First-principles data

| compound | space group | theory | computed band gap [eV] |
|---|---|---|---|
| LaAu3Ga2 | C2/m | DFT (r2SCAN) | 0.00 |